{"formula": "vacancy of Pt beside an adatom of H in free-standing monolayer 1T-PtSe2", "xc": "dielectric-dependent range-separated hybrid r2SCAN", "equilibrium charge state at midgap [e]": 0.00, "stable charge state, max. [e]": 1, "q_min (stable charge states) [e]": -1}
{"formula": "amorphous Ga-Zn oxide (Ga:Zn = 5:1)", "case": "Zn atom (bonded to 5 O; 3.30 Å from the defect) at an O vacancy (charge 0; the missing O was bonded to 3 Ga; nearest metals Ga at 1.2 Å, Ga at 1.7 Å, Ga at 2.6 Å, Ga at 3.1 Å and Ga at 3.1 Å)", "xc": "r²SCAN", "remark": "not checked against measurements; a learned potential made the glass; includes a lasting rearrangement of the glass; with the core hole its sign may differ", "Zn 1s binding energy shift in the initial-state approximation, relative to the Zn mean in the pristine film [eV]": -0.01, "change in the atom's initial-state Zn 1s binding energy on introducing the defect [eV]": -0.24}
{"formula": "polar orthorhombic (Pca21) ZrO2 with V on 3.12% of the cation sites and N on 1.56% of the anion sites", "case": "stress-free, one quasi-random Zr31VO63N cell, single domain, axis 1 the long one and 3 along the polarization as counted from fluorite", "xc": "LDA", "remark": "not checked against measurements", "piezoelectric charge coefficient (d31) [pm/V]": -6.3, "piezoelectric charge coefficient (d32) [pm/V]": -4.6, "piezoelectric charge coefficient (d15) [pm/V]": -8.6, "piezoelectric charge coefficient (d24) [pm/V]": 6.4}
{"formula": "dissociation step *CH3C → *CH3 + *C on the Al-terminated (10-11) facet of Ni2Al3", "xc": "harmonic transition-state theory on r2SCAN+rVV10//rev-vdW-DF2", "remark": "the same calculation in rev-vdW-DF2 missed its lab check on barriers", "log10(k1/s⁻¹), forward step, T = 200 °C": -5.3, "log10(k1/s⁻¹), forward step, T = 300 °C": -2.1, "log10(k1/s⁻¹), forward step, T = 400 °C": 0.1, "log10 of the reverse rate coefficient in s⁻¹ per surface site at 300 °C, for unit coverages of the reacting species": -4.0}
{"formula": "ZnTe (F-43m) with N replacing 1.56% of the Te atoms (2.8×10²⁰ cm⁻³)", "case": "periodic array of neutral dopants, at the undoped r2SCAN+rVV10 lattice, no spin-orbit coupling", "xc": "r²SCAN", "remark": "not checked against measurements", "calculated Eg (undoped host) [eV]": 1.861}
{"formula": "SiH2I2* → SiHI2* + H* on Si-terminated TaSi2(10-12) with 11.8 Si/nm² preadsorbed", "case": "1.53 nm² cell", "xc": "harmonic transition-state theory on rev-vdW-DF2", "remark": "this method missed its lab check on clean surfaces' barriers", "log10(k1/s⁻¹), forward step, T = 200 °C": 8.1, "log10(k1/s⁻¹), forward step, T = 300 °C": 8.8, "log10(k1/s⁻¹), forward step, T = 400 °C": 9.3, "log10 of the reverse rate coefficient in s⁻¹ per surface site at 300 °C, for unit coverages of the reacting species": -0.8, "log10 of the reaction probability per gas-surface collision at 300 °C": -2.2}
{"formula": "clean GaAs (110) facet", "case": "reaction AsH3(g) → AsH2* + H* (dissociative adsorption; AsH2 goes to the In atom and H to the As atom) at two bonded surface atoms (bare In and bare As), 1.35 nm² cell", "xc": "transition-state theory on ωB97M-V//r2SCAN+rVV10", "remark": "r2SCAN+rVV10 missed its lab check on barriers", "log10 of the gas-surface reaction rate in s⁻¹ per free site at a reactant gas pressure of 1 Torr and 400 °C": -4.5, "log10 of the gas-surface reaction rate in s⁻¹ per free site at a reactant gas pressure of 1 Torr and 550 °C": -3.1, "log10 of the gas-surface reaction rate in s⁻¹ per free site at a reactant gas pressure of 1 Torr and 700 °C": -2.2, "log10 k_ads→TS (k in s⁻¹) at 400 °C": 1.0, "log10 k_ads→TS (k in s⁻¹) at 550 °C": 3.1, "log10 k_ads→TS (k in s⁻¹) at 700 °C": 4.5}
{"formula": "gaseous Ru(OH)2F3", "xc": "ωB97M-V//ωB97X-D3(BJ)", "ground-state spin multiplicity": 2}
{"formula": "pristine TiN(100)", "case": "surface Ti atom (bonded to 5 N, and to Al of the adsorbate; 0.1 Å below the adsorbate-free surface's top heavy atom) beside the adsorbed product of the step AlCl3 → AlCl2* + Cl*, coverage 0.86 per nm²", "xc": "PBEsol ΔSCF on r2SCAN+rVV10 geometries", "remark": "its lab check passed, but had no case like this; its calibration, in a metal, may not carry over; the product may have lower forms", "Ti 2p3/2 core-level binding energy (CLBE, Fermi-level reference, aligned to one measured peak) [eV]": 454.61}
{"formula": "amorphous indium gallium zinc oxide with an atomic ratio of In:Ga:Zn = 3:1:2", "case": "O atom (neighbours Ga at 1.86 Å (which has 4 O), In at 2.09 Å (5 O), In at 2.13 Å (5 O)), defect-free, quenched sample 5, 1 eV broadening, energy scale calibrated to ZnO's measured peak", "xc": "r2SCAN with a full core hole", "remark": "not checked against measurements; a learned potential made the glass", "X-ray absorption cross-section σ at O K-edge peak 1 of 3 [Mb]": 1.07, "σ_peak (O K-edge, 2nd of 3 peaks) [Mb]": 0.77, "O K-edge absorption cross section at the 3rd of 3 peaks [Mb]": 0.56}
{"formula": "reaction H2* → 2 H* on Si-terminated NiSi2(111) precovered with 7.8 H per nm²", "case": "1.15 nm² cell", "xc": "optB88-vdW//rev-vdW-DF2", "remark": "the same calculation in rev-vdW-DF2 missed its lab check on clean surfaces' barriers; DFT didn't follow the whole path", "activation barrier relative to the adsorbed reactant [eV]": 1.17, "reverse activation barrier from the separately adsorbed products [eV]": 0.84, "Ea,app (from the gas-phase reactant) [eV]": 1.11, "transition-state destabilization relative to the clean surface, both energies referenced to the gas (positive = less stable) [eV]": 0.35}
{"formula": "H loss from TaH3* to give TaH2* and H* on the N-terminated (10-11) facet of epsilon-TaN", "xc": "harmonic transition-state theory on RPBE//rev-vdW-DF2", "log10(k1/s⁻¹), forward step, T = 200 °C": 5.9, "log10(k1/s⁻¹), forward step, T = 300 °C": 7.1, "log10(k1/s⁻¹), forward step, T = 400 °C": 7.9, "log10 of the reverse rate coefficient in s⁻¹ per surface site at 300 °C, for unit coverages of the reacting species": 6.4}
{"formula": "magnesium oxide", "case": "O-site vacancy next to a Ti-for-Mg substitution (V_{O}–Ti_{Mg}), charge +1, spin 1/2, about C2v symmetry, nucleus: O with 1 Ti at 2.10 Å and 5 Mg at 2.11 to 2.13 Å, 2.1 Å from the atom with the most spin, mean of 2 alike", "xc": "r2SCAN on HSE06 geometries", "remark": "in a test radical the isotropic part was over 25% off the all-electron value", "¹⁷O isotropic hyperfine coupling constant [MHz]": -8.26, "anisotropic ¹⁷O hyperfine coupling constant b (A∥ = a + 2b) [MHz]": -5.67}
{"formula": "silicon carbide", "sg": "P63mc", "case": "substitutional O on the C site at the C-core vacancy-type Frank partial, 4H polytype, Burgers vector 1/4[0001], line along ⟨11-20⟩, fault plane (0001), lowest core structure found, one defect per 12.3 Å of line", "xc": "HSE06 on r2SCAN geometries", "remark": "the same calculation in r2SCAN missed its lab check in Si", "Eb to the dislocation (Eb > 0 attractive), EF at midgap, q_core = +1, q_bulk = +2 [eV]": 2.12, "segregation energy to the dislocation for charge state +2, sign chosen so that positive means attraction [eV]": 1.26, "segregation energy to the dislocation for charge state +1, sign chosen so that positive means attraction [eV]": 2.67, "segregation energy to the dislocation for charge state 0, sign chosen so that positive means attraction [eV]": 3.41}
{"formula": "amorphous indium gallium zinc oxide with an atomic ratio of In:Ga:Zn = 1:4:1", "case": "In atom (neighbours O at 2.11, 2.13, 2.16, 2.23, 2.24 and 2.27 Å; nearest metal Ga at 3.03 Å; 5.25 Å from the defect) at an O vacancy (charge +1; the missing O was bonded to 2 Ga and 1 Zn; nearest metals Ga at 1.7 Å, Ga at 2.5 Å, Zn at 2.6 Å, Ga at 2.9 Å and Ga at 3.5 Å)", "xc": "HSE06 on r2SCAN geometries", "remark": "a learned potential made the glass; it may ionize in a larger cell; this form is never the stable one in HSE06", "Ns↑ − Ns↓ in the atom's PAW sphere [electrons]": 0.003, "α minus β p-electron population in the atom's PAW sphere [electrons]": 0.001, "nd↑ − nd↓ in the atom's PAW sphere [electrons]": 0.000}
{"formula": "SiO2 layer on the (110) surface of silicon", "case": "added As atom (bonded to 2 O at 1.77 Å and 1 Si at 2.45 Å; 1.5 Å into the amorphous SiO2 from the interface) at a Si dangling bond (backed by two O and one Si) with As in place of the Si (charge 0; 1.5 Å into the amorphous SiO2 from the interface) in a stack", "xc": "r2SCAN ΔSCF on HSE06 geometries", "remark": "atoms' shifts narrowly missed their lab check; one small model of the interface", "difference of the As 3d binding energy from that of gaseous AsH3 (the solid's counted from the valence band maximum of Si, and the gas's from the vacuum level) [eV]": -6.07}